Calculated properties

Cu$_2$O(100) with bridging OH at an areal density of 5.6/nm², standing in for copper's native oxide, reaction O-H* + Hf(NMe2)4 → O-Hf(NMe2)3* + HNMe2 (Hf(NMe2)4 = tetrakis(dimethylamido)hafnium) at a full inhibitor layer of bis(dimethylamino)dimethylsilane (bound by SiMe2(NMe2)2 + H* → SiC4H12N* + C2H7N; 1.4 per nm²), less one molecule per cell,, 1.43 nm² supercell
functional: rev-vdW-DF2//r2SCAN+rVV10
remark: not checked against measurements; an unconfirmed saddle
E$_{TS}$ relative to the separated reactants: -1.12 eV
barrier height measured from the adsorbed state: 0.09 eV

Al$_2$O$_3$ in the amorphous state, reaction Al-O + H2S → Al-SH + H-O of one molecule with one Al-O bond, minimum over the sampled bonds of this type
functional: r2SCAN on r2SCAN+rVV10 geometries
remark: barely checked against measurements; a learned potential made the glass; probably about 0.2 eV too low, to judge by coupled cluster on molecules; the search is unsure in glasses with a metal; the molecule may have easier ways to react; the attacked bond doesn't fully break; a higher saddle may lie on the way
energy of the transition state with respect to the separated reactants (free molecule and glass): 1.21 eV

model Ru native oxide: disordered RuO$_2$ overlayer on Ru(0001), 3.8 OH per nm², reaction WF6 → WF5* + F* (with further changes of bonds), 1.57 nm² supercell
functional: r2SCAN+rVV10
remark: this method missed its lab check on barriers; one patch of a glass that a learned potential made
E$_{TS}$ relative to the separated reactants: -0.62 eV

a-SiO$_2$ with a surface OH coverage of 4.1 per nm², reaction O-H* + CoCp2 → O-Co(C5H5)* + CpH (CoCp2 = bis(cyclopentadienyl)cobalt) at a full inhibitor layer of bis(dimethylamino)dimethylsilane (bound by SiMe2(NMe2)2 + H* → SiC4H12N* + C2H7N; 2.1 per nm²), 1.45 nm² supercell
functional: rev-vdW-DF2//r2SCAN+rVV10
remark: not checked against measurements; one patch of a glass that a learned potential made; the slab has a lower form
E$_{TS}$ relative to the separated reactants: 2.04 eV
barrier height measured from the adsorbed state: 2.73 eV
ΔE$_{TS}$, inhibited minus uninhibited surface, each at its best site: 2.09 eV
reaction energy with the products still adsorbed, referenced to the separated reactants: 0.63 eV
overall energy change of reaction from isolated reactants to isolated products: 1.28 eV

pristine W(110), reaction Hf(NMe2)4 → Hf(NMe2)3* + NMe2* (Hf(NMe2)4 = tetrakis(dimethylamido)hafnium) at a full inhibitor layer of butanethiol (bound by BuSH → C4H9* + S* + ½ H2; 2.7 per nm²), 1.48 nm² supercell
functional: rev-vdW-DF2//r2SCAN+rVV10
remark: not checked against measurements; the inhibitors move aside, over an unknown barrier
E$_{TS}$ relative to the separated reactants: 0.88 eV
barrier height measured from the adsorbed state: 1.65 eV
ΔE$_{TS}$, inhibited minus uninhibited surface, each at its best site: 3.88 eV
reaction energy with the products still adsorbed, referenced to the separated reactants: -0.38 eV

pristine Mo(110), reaction Ru(tmm)(CO)3 → Ru(tmm)(CO)2* + CO* (Ru(tmm)(CO)3 = tricarbonyl(trimethylenemethane)ruthenium) at a full inhibitor layer of acetic acid (bound by AcOH → C2H3O* + O* + ½ H2; 3.9 per nm²), 1.54 nm² supercell
functional: r2SCAN+rVV10
remark: not checked against measurements; from a constrained structure, not a true saddle
E$_{TS}$ relative to the separated reactants: 0.54 eV
barrier height measured from the adsorbed state: 1.06 eV
ΔE$_{TS}$, inhibited minus uninhibited surface, each at its best site: 5.89 eV

bare Ru(0001), reaction HfCl4 → HfCl3* + Cl* at a full inhibitor layer of hexafluoroacetylacetone (enol) (bound by Hhfac → C5HO2F6* + ½ H2; 2.5 per nm²), less one molecule per cell,, 1.57 nm² cell
functional: optB88-vdW//r2SCAN+rVV10
remark: not checked against measurements
E$_{TS}$ relative to the separated reactants: -2.03 eV
barrier height measured from the adsorbed state: 0.37 eV
ΔE$_{TS}$, inhibited minus uninhibited surface, each at its best site: 0.22 eV
reaction energy with the products still adsorbed, referenced to the separated reactants: -2.35 eV

non-crystalline Si$_3$N$_4$ with 4.3 surface NH$_2$ and 4.3 surface NH per square nanometer, reaction N-H* + Hf(NMe2)4 → N-Hf(NMe2)3* + HNMe2 (Hf(NMe2)4 = tetrakis(dimethylamido)hafnium) at a full inhibitor layer of CF3COOH (bound by CF3COOH + NH2* → C2O2F3* + NH3; 3.4 per nm²), less one molecule per cell,, 1.16 nm² supercell
functional: optB88-vdW//r2SCAN+rVV10
remark: not checked against measurements; its edge-sharing tetrahedra may be unusually reactive; one patch of a glass that a learned potential made; the slab has a lower form
E$_{TS}$ relative to the separated reactants: -0.30 eV
barrier height measured from the adsorbed state: 0.75 eV
ΔE$_{TS}$, inhibited minus uninhibited surface, each at its best site: 0.64 eV
reaction energy with the products still adsorbed, referenced to the separated reactants: -0.53 eV
overall energy change of reaction from isolated reactants to isolated products: -0.26 eV

bare TiN(100), reaction MoCl5 → MoCl4* + Cl* at a full inhibitor layer of bis(dimethylamino)dimethylsilane (bound by SiMe2(NMe2)2 → SiC4H12N* + C2H6N*; 1.1 per nm²), 1.78 nm² cell
functional: optB88-vdW//r2SCAN+rVV10
remark: not checked against measurements; from a constrained structure, not a true saddle; other bonds change too
E$_{TS}$ relative to the separated reactants: -4.04 eV
barrier height measured from the adsorbed state: -0.14 eV
ΔE$_{TS}$, inhibited minus uninhibited surface, each at its best site: 1.03 eV

amorphous SiO2 with one OH group to six Si (modelled as Si36O75H6), reaction Si-OH + H2 → Si-H + H2O of one molecule with one Si-OH bond, at one 1.6 Å bond picked for a low product, with the attacked Si bonded to 4 O, and the leaving O to 1 H and 1 Si at an angle of 118° to the bond
functional: PBE0-D3(BJ) on r2SCAN+rVV10 geometries
remark: barely checked against measurements; the glass is a bond-switching model; probably about 0.2 eV too low, to judge by coupled cluster on molecules; the highest of 2 saddles
energy of the transition state with respect to the separated reactants (free molecule and glass): 2.34 eV
E$_{act}$ with respect to the molecule's most favorable state next to the bond: 2.50 eV

pristine Cu(111), reaction Ru(EtCp)2 → C14H17Ru* + H* (by C-H scission; Ru(EtCp)2 = bis(ethylcyclopentadienyl)ruthenium) at a full inhibitor layer of trichloro(propyl)silane (bound by Si(nPr)Cl3 → SiC3H7Cl2* + Cl*; 2.0 per nm²), less one molecule per cell,, 1.48 nm² supercell
functional: rev-vdW-DF2//r2SCAN+rVV10
remark: not checked against measurements; an unconfirmed saddle; the inhibitors move aside, over an unknown barrier
E$_{TS}$ relative to the separated reactants: 0.30 eV
barrier height measured from the adsorbed state: 1.37 eV
ΔE$_{TS}$, inhibited minus uninhibited surface, each at its best site: -0.04 eV

hydroxylated m-ZrO$_2$($\bar{1}$11) with 4.5 bridging OH/nm², reaction O-H* + Hf(NMe2)4 → O-Hf(NMe2)3* + HNMe2 (Hf(NMe2)4 = tetrakis(dimethylamido)hafnium) at a full inhibitor layer of butanal (bound by butanal + H* → C4H9O*; 3.0 per nm²), less one molecule per cell,, 1.33 nm² supercell
functional: rev-vdW-DF2//r2SCAN+rVV10
remark: not checked against measurements; an unconfirmed saddle
E$_{TS}$ relative to the separated reactants: -1.03 eV
barrier height measured from the adsorbed state: 0.48 eV
ΔE$_{TS}$, inhibited minus uninhibited surface, each at its best site: 0.86 eV

bare Co(0001), reaction Ru(tmm)(CO)3 → Ru(tmm)(CO)2* + CO* (Ru(tmm)(CO)3 = tricarbonyl(trimethylenemethane)ruthenium), 0.84 nm² cell
functional: optB88-vdW//r2SCAN+rVV10
remark: r2SCAN+rVV10 missed its lab check on barriers
E$_{TS}$ relative to the separated reactants: -2.22 eV

adsorbate-free α-MoO$_3$(010), ligand transfer O* + BBr3 → O-BBr2* + Br*, which hands Br to a top Mo atom (originally bonded to 6 O), 1.29 nm² surface cell
functional: HSE06-D3(BJ)//r2SCAN+rVV10
remark: not checked against measurements; a higher saddle may lie on the way; the saddle covers only a later part of the step; the slab may be too thin
transition state energy with respect to the separated reactants: 0.17 eV

amorphous SiOCN with 11% H (modelled as Si40O40N18C10H14), reaction Si-N + H2 → Si-H + H-N of one molecule with one Si-N bond, at one 1.73 Å bond picked for a low transition state, with the attacked Si bonded to 2 O, 1 N and 1 C, and the leaving N to 3 Si at angles of 107° and 135° to the bond
functional: r2SCAN on r2SCAN+rVV10 geometries
remark: barely checked against measurements; the glass is a bond-switching model; probably about 0.2 eV too low, to judge by coupled cluster on molecules; the highest of 2 saddles; the attacked bond doesn't fully break
energy of the transition state with respect to the separated reactants (free molecule and glass): 2.13 eV
E$_{act}$ with respect to the molecule's most favorable state next to the bond: 2.16 eV

model of the native oxide film on cobalt, wurtzite CoO(0001) with bridging OH at a surface density of 5.7 nm⁻², reaction HfCl4 → HfCl4* (between the inhibitors) at a full inhibitor layer of aniline (bound by aniline + OH* → C6H6N* + H2O; 3.6 per nm²), 1.40 nm² supercell
functional: r2SCAN+rVV10
remark: not checked against measurements; a lower path may exist; the top may be a constrained point on the way into the layer
E$_{TS}$ relative to the separated reactants: -0.67 eV
barrier height measured from the adsorbed state: 1.81 eV

amorphous SiCN:H with a hydrogen content of 39 at.% (simulation cell Si$_{36}$N$_{22}$C$_{28}$H$_{54}$), reaction Si-C + HCl → Si-Cl + H-C of one molecule with one Si-C bond, at one 1.89 Å bond picked for a low transition state and for a low product, with the attacked Si bonded to 1 H, 1 N and 2 C, and the leaving C to 1 H and 3 Si at angles of 90°, 110° and 146° to the bond
functional: r2SCAN+rVV10
remark: barely checked against measurements; the glass is a bond-switching model; probably about 0.2 eV too low, to judge by coupled cluster on molecules; the highest of 2 saddles
energy of the transition state with respect to the separated reactants (free molecule and glass): 0.38 eV
E$_{act}$ with respect to the molecule's most favorable state next to the bond: 0.83 eV

a-HfO$_2$ with a surface OH coverage of 6.7 per nm², reaction HfCl4 → HfCl3* + Cl* at a full inhibitor layer of benzenethiol (bound by PhSH + OH* → C6H5S* + H2O; 4.2 per nm²), 1.19 nm² supercell
functional: r2SCAN+rVV10
remark: not checked against measurements; one patch of a glass that a learned potential made
E$_{TS}$ relative to the separated reactants: 0.34 eV
barrier height measured from the adsorbed state: 0.93 eV
ΔE$_{TS}$, inhibited minus uninhibited surface, each at its best site: 2.62 eV
reaction energy with the products still adsorbed, referenced to the separated reactants: 0.11 eV

native oxide of tungsten, modeled as amorphous WO$_3$ with 4.1 OH per nm², reaction O-H* + Ru(PhEt)(Et-chd) → O-Ru(Et-chd)(PhEt·H)* (Ru(PhEt)(Et-chd) = (1-ethyl-1,4-cyclohexadiene)(ethylbenzene)ruthenium), 1.46 nm² supercell
functional: rev-vdW-DF2//r2SCAN+rVV10
remark: r2SCAN+rVV10 missed its lab check on barriers; a lower path may exist; one patch of a glass that a learned potential made
E$_{TS}$ relative to the separated reactants: -0.32 eV
max ΔE‡ from a minimum on the path: 1.07 eV

pristine Pt(111), reaction Hf(NMe2)4 → C8H23HfN4* + H* (by C-H scission; Hf(NMe2)4 = tetrakis(dimethylamido)hafnium) at a full inhibitor layer of bis(dimethylamino)dimethylsilane (bound by SiMe2(NMe2)2 → SiC6H17N2* + ½ H2; 1.2 per nm²), 1.67 nm² supercell
functional: rev-vdW-DF2//r2SCAN+rVV10
remark: not checked against measurements; an unconfirmed saddle; other bonds change too
E$_{TS}$ relative to the separated reactants: -0.36 eV
barrier height measured from the adsorbed state: 0.61 eV
ΔE$_{TS}$, inhibited minus uninhibited surface, each at its best site: 2.41 eV

porous methylated silica glass (SiCOH) containing two CH3 groups per three Si (modeled by Si$_{27}$C$_{18}$O$_{45}$H$_{54}$), reaction Si-CH3 + HCl → Si-Cl + CH4 of one molecule with one Si-CH3 bond, scission of a representative 1.84 Å bond, with 3 O and 1 C around the attacked silicon and 3 H and 1 Si around the leaving carbon, whose other bonds lie 111°, 111° and 112° from it
functional: PBE0-D3(BJ) on r2SCAN+rVV10 geometries
remark: barely checked against measurements; the glass is a bond-switching model; probably about 0.2 eV too low, to judge by coupled cluster on molecules
energy of the transition state with respect to the separated reactants (free molecule and glass): 1.76 eV
E$_{act}$ with respect to the molecule's most favorable state next to the bond: 2.08 eV

silicon oxycarbide (amorphous, 9 at% C, 0 at% H, model formula Si$_{42}$C$_{10}$O$_{64}$), reaction Si-O + HF → Si-F + H-O of one molecule with one Si-O bond, one bond chosen for a low TS, 1.7 Å long, coordination 3 O + 1 C at the attacked Si and 2 Si at the leaving O, angle at that O 125°
functional: PBE0-D3(BJ) on r2SCAN+rVV10 geometries
remark: barely checked against measurements; the glass is a bond-switching model; probably about 0.2 eV too low, to judge by coupled cluster on molecules
energy of the transition state with respect to the separated reactants (free molecule and glass): 0.09 eV
E$_{act}$ with respect to the molecule's most favorable state next to the bond: 0.42 eV

amorphous Si:H at 10 at.% H concentration (cell composition H$_{12}$Si$_{108}$), reaction Si-Si + NH3 → Si-NH2 + H-Si of one molecule with one Si-Si bond, at one 2.48 Å bond picked for a low transition state, with the attacked Si bonded to 1 H and 3 Si, and the leaving Si to 4 Si at angles of 101°, 118° and 126° to the bond
functional: rev-vdW-DF2 on r2SCAN+rVV10 geometries
remark: barely checked against measurements; a learned potential made the glass; some cells of the glass have a lower form; probably about 0.2 eV too low, to judge by coupled cluster on molecules; the highest of 2 saddles
energy of the transition state with respect to the separated reactants (free molecule and glass): 0.31 eV

BPSG with an atomic ratio B:P:Si = 3:2:14 (modeled as Si$_{28}$B$_6$P$_4$O$_{75}$), reaction P-O + NH3 → P-NH2 + H-O of one molecule with one P-O bond, at one 1.58 Å bond picked for a low transition state and for a low product, with the attacked P bonded to 4 O, and the leaving O to 1 P and 1 Si at an angle of 122° to the bond
functional: r2SCAN on r2SCAN+rVV10 geometries
remark: barely checked against measurements; the glass is a bond-switching model; probably about 0.2 eV too low, to judge by coupled cluster on molecules
energy of the transition state with respect to the separated reactants (free molecule and glass): 1.21 eV